DFT results

We ran hybrid DFT (HSE06) on O interstitial in amorphous In-Ga-Zn-O (In:Ga:Zn = 3:1:1) (site whose q = 0 optimized structure is a peroxide, cation distances 2.19 and 2.24 Å (both In) for one O, 2.05 Å (Zn), 2.21 Å (In) and 2.22 Å (In) for the other) (remark: a learned potential made the glass; not checked against measurements, and a related check on crystals missed; a single hole may be bound too weakly; one site in one model) and found that its effective electron–electron correlation energy U is -0.51 eV. When orthorhombic intermetallic NbPd<sub>2</sub> [Immm] (monocrystalline with (101) top facet, current flow in the plane of that facet and normal to [010], zero surface specularity) is calculated with r²SCAN + a Boltzmann size-effect model (remark: not checked against measurements; its bulk resistivity comes from a calculation that missed its lab check), the resistivity of a 5 nm wide square wire at 295 K is 53.8 μΩ cm, the resistivity of a 10 nm wide square wire at 295 K is 36.3 μΩ cm and the resistivity of a 20 nm wide square wire at 295 K is 27.5 μΩ cm. We ran LC-ωPBE-D3(BJ)/SMD//B3LYP-D4 with no outer waters on the aqueous conversion of [Zn(CHO2)(H2O)5]⁺ (octahedral, singlet, ligand bound by 1 carboxyl O) to [Zn(CHO2)(H2O)3]⁺ (trigonal bipyramidal, singlet, ligand bound by 2 carboxyl O) (balanced by liquid water; ligand, in any protonation state: formate) (remark: not checked against measurements) and found that its standard-state Gibbs free energy change (25 °C) is 2.6 kJ/mol. When ZnCl/Ir(111) is calculated with RPBE//rev-vdW-DF2 (remark: the same calculation in rev-vdW-DF2 missed its lab check), the formation energy relative to Zn(s), HCl(g) and H<sub>2</sub>(g) is -1.60 eV. We ran hybrid DFT (HSE06) on an O atom (bonded to 3 Al at 1.77 to 1.83 Å; 4.8 Å into the amorphous Al2O3 from the interface at the C face (000-1) of 4H-SiC) in a stack of 4H-SiC(0001) with an overlayer of Al<sub>2</sub>O<sub>3</sub> (remark: one small model of the interface) and found that its ground-state intrinsic atomic orbital (IAO) charge on the oxygen atom is -0.90 e. We ran RPBE//rev-vdW-DF2 on the reaction MoO(C6H6)* → Mo(C6H6)* + O* on Mo(321) (remark: this method puts whole depositions too far uphill) and found that its energy change of the surface reaction, each species adsorbed on its own is 0.27 eV. We ran rev-vdW-DF2//r²SCAN+rVV10 on the reaction N-H* + Sn(NMe2)4 → N-Sn(NMe2)3* + HNMe2 (first ligand exchange) on AlN(10-10) surface terminated by one NH<sub>2</sub> per top-layer Al and one H per top-layer N (0.93 nm² surface cell) (remark: r2SCAN+rVV10 missed its lab check on barriers; a higher saddle may lie on the way; a lower path may exist; crowded by its periodic images) and found that its forward reaction barrier from the adsorbed state is 1.02 eV, its transition-state energy relative to the separated reactants is 0.28 eV, its energy barrier of the reverse surface reaction, from adsorbed products is 0.54 eV and its energetic span of the reaction path, desorption included (largest rise from any state to a later one) is 1.02 eV. We ran r²SCAN-D4/SMD//B3LYP-D4 on the SiF<sub>3</sub>-OSiH<sub>3</sub> + HF<sub>2</sub>⁻ + NH<sub>4</sub>⁺ reaction (aqueous, Si-O cleavage, SiO<sub>2</sub> cluster model) (with 3 extra water molecules treated explicitly, 1 mol L⁻¹ preassembled etchant, via an associative pathway) (remark: this method missed its lab check) and found that its ΔG of the reactant complex vs. separated reactants (25 °C) is 14.7 kJ/mol, its G(TS1) − G(separated reactants) for Si–F bond formation with H transfer at 25 °C is 19.2 kJ/mol, its relative free energy ΔG of the adduct IM1 at 25 °C (separated reactants taken as zero) is -21.2 kJ/mol, its ΔG‡ of TS2 measured from the separated reactants at 25 °C (Si–F formation with 3 H transfers) is -4.6 kJ/mol, its second-intermediate free energy referenced to the free reactants (adduct, 25 °C) is -40.7 kJ/mol and its G<sub>rel</sub> of the 3rd TS (Si-O bond-breaking step, T = 25 °C, zero at isolated reactants) is -18.8 kJ/mol. When Ti on the Hf site in baddeleyite-type hafnia (charge -1, spin 1/2, about C1 symmetry, nucleus: Ti with 7 O at 2.03 to 2.32 Å, part of the defect and with the most spin) is calculated with r²SCAN on HSE06 geometries (remark: not checked against measurements), the ⁴⁷Ti QCC is 59.9 MHz. When an O atom (bonded to 2 In, 1 Ga and 1 Zn; 3.00 Å from the defect) at interstitial H (charge -1; as a hydroxyl; nearest metals Ga at 2.4 Å, Ga at 2.4 Å, In at 2.6 Å, In at 2.7 Å and In at 2.9 Å) in a-InGaZnO<sub>4</sub> obtained at a quenching rate of 3 K ps⁻¹ is calculated with LAK on r²SCAN geometries (remark: such values missed their lab check; a learned potential made the glass; metals trap two of the electrons, and in HSE06 such forms are almost never as stable as charge +1), the ¹⁷O C_Q is 3.06 MHz. We ran r²SCAN on HSE06 geometries on N on the O site in ZnO (zinc(II) oxide) (charge +1, spin 1, about C1 symmetry, nucleus: O with 4 Zn at 1.95 to 1.99 Å, 3.17 Å from the atom with the most spin) (remark: this charge is never the stable one; in a test radical the isotropic part was over 25% off the all-electron value) and found that its ¹⁷O isotropic hyperfine coupling constant is -3.09 MHz and its ¹⁷O anisotropic hfi parameter (A∥ − a)/2 is -3.94 MHz. We ran RPBE-D3//r²SCAN+rVV10 on BuNH2 adsorbed on Si(100)-(2×1), with one H on each dimer atom (coverage 0.85 per nm², intact) (remark: not checked against measurements) and found that its electronic adsorption energy ΔE<sub>ads</sub>, exothermic negative is -0.35 eV. We ran DFT (r2SCAN) on interstitial H in amorphous In-Ga-Zn oxide (In:Ga:Zn = 3:1:2) (charge -1, with H bonded to Ga at 1.77 Å, In at 1.83 Å, and 2.29 Å from the nearest O) (remark: a learned potential made the glass; this method's wavenumbers just missed their lab check) and found that its frequency of the highest harmonic H mode is 1501 cm⁻¹ and its Q<sub>B</sub>(H) is -0.44 e. When single Ru atom on freestanding 1H-WS<sub>2</sub> monolayer with an S divacancy formed by removing the top and bottom S atoms of one column is calculated with rev-vdW-DF2 on r²SCAN+rVV10 geometries (remark: not checked against measurements; the saddle is unconfirmed), the barrier to cross the sheet from its landing position is 3.22 eV. When the reaction Ru(dmbd)(CO)3 → Ru(CO)3* + dmbd* (Ru(dmbd)(CO)3 = tricarbonyl(2,3-dimethylbutadiene)ruthenium) at a full inhibitor layer of acetylacetone (enol) (bound by Hacac → C5H7O2* + ½ H2; 3.4 per nm²), less one molecule per cell, on TiN (100), bare (1.78 nm² supercell) is calculated with optB88-vdW//r²SCAN+rVV10 (remark: not checked against measurements; from a constrained structure, not a true saddle), the transition-state energy relative to the separated reactants is 2.18 eV and the change in transition-state energy on inhibition, inhibited minus uninhibited, most favourable site on each surface is 3.10 eV. When an isolated pair of neutral Ga and Tc atoms (lowest electronic state found) is calculated with scalar-relativistic r²SCAN, the E(next) − E(lowest) for the electron configurations found at R = 0.3 Å is 0.15 eV, the E(next) − E(lowest) for the electron configurations found at R = 0.35 Å is 0.11 eV, the E(next) − E(lowest) for the electron configurations found at R = 0.4 Å is 0.22 eV, the E(next) − E(lowest) for the electron configurations found at R = 0.45 Å is 0.17 eV, the E(next) − E(lowest) for the electron configurations found at R = 1.2 Å is 0.67 eV and the E(next) − E(lowest) for the electron configurations found at R = 1.3 Å is 0.28 eV. We ran r²SCAN ΔSCF on an O atom (bonded to 2 Si at 1.71 Å and 1 Ti at 2.19 Å; 2.1 Å into the amorphous SiO2 from the electrode's outer plane) in a stack of TiN(001)/a-SiO<sub>2</sub>/TiN(001) MIM structure with 1.7 added oxygen atoms per nm² (remark: atoms' shifts narrowly missed their lab check; one small model of the interface; the oxide's binding energies are probably too high) and found that its binding energy of the oxygen 1s core level from the Fermi energy, calibrated using one experimental line is 532.73 eV. When H<sub>2</sub>S adsorbed on monolayer WS<sub>2</sub> (freestanding) (associative (non-dissociative) adsorption at 0.72 nm⁻²) is calculated with r²SCAN+rVV10, the shortest nonbonded S···S distance between adsorbate and surface is 3.48 Å and the largest S-H bond length change, adsorbed minus free molecule is 0.002 Å. When the reaction O2* → 2 O* on Ru(0001) precovered with 11.8 O per nm² (1.02 nm² cell) is calculated with rev-vdW-DF2 (remark: not checked against measurements), the energy change of the surface reaction, each species adsorbed on its own is -2.66 eV. When an ordered monolayer of the thiol C12H10S (R-SH → RS* + ½ H2, R = biphenyl-4-yl) on bare Cu(111) surface (2-molecule cell, 5.21 molecules/nm²) is calculated with rev-vdW-DF2 (remark: this kind of calculation missed its lab check; without the metal adatoms that real thiolates bind; such changes were mostly too negative), the overlayer-induced change in work function ΔW is -1.62 eV. When an ordered monolayer of the phosphonic acid C12H27O3P (R-PO(OH)2 → RPO3H* + H*, R = dodecyl, H* on a surface anion) on bare rutile TiO2(110) (5.23 molecules per nm², 2 per cell) is calculated with rev-vdW-DF2 (remark: this kind of calculation missed its lab check; sensitive to the slab's thickness; such changes were mostly too negative; not every molecule is bonded to the surface; protons moved, so the layer isn't quite the equation's product), the work function shift ΔΦ on coating (vacuum-level step, excluding band bending) is -1.60 eV. When gaseous ScCl2Br⁺ (doublet, cation of: bromodichloroscandium) is calculated with ωB97X-D3(BJ), the net Hirshfeld charge on the Sc atom is 0.89 e, the least positive Hirshfeld partial charge among the chlorine atoms is -0.09 e, the maximum Cl partial atomic charge (Hirshfeld) is 0.00 e, the net Hirshfeld charge on the Br atom is 0.20 e, the net Hirshfeld spin population at the Sc site is 0.00 and the lowest Hirshfeld spin population on a single Cl atom is 0.00. We ran ωB97M-V//ωB97X-D3(BJ) on gaseous BMe(NMe2) (name: (dimethylamido)(methyl)boron) and found that its B(2p) character of the hole left by vertical ionisation is 57 %, its B(2s) character of the hole left by vertical ionisation is 18 %, its C(2p) character of the hole left by vertical ionisation is 7 %, its H(1s) character of the hole left by vertical ionisation is 7 %, its proportion of the orbital vacated on vertical ionisation lying outside the occupied shells of the free atoms is 6 % and its r<sub>rms</sub> (ionized orbital, vertical ionization) is 1.5 Å. When Ge in an interstitial position in GaN (gallium(III) nitride) (in the most stable geometry along its diffusion pathway) is calculated with DFT-PBEsol (remark: a rival form or path lies close; not checked against measurements), the defect relaxation volume in charge state +2 at E<sub>F</sub> = E<sub>VBM</sub> is 21.2 Å³ and the charge-state +2 relaxation volume, Fermi level pinned to the conduction band edge is 32.4 Å³.